First-principles data

Crystal  Symmetry  Case  Method  Remark  Result
delta-molybdenum mononitride  P63mc, #186  (10-11) face  r²SCAN  -  surface energy per unit area 2.33 J/m2
orthorhombic inverse perovskite Ca3GeO  Pnma, #62  -  r²SCAN  without LO-TO splitting  ω_max(Γ) 429 1/cm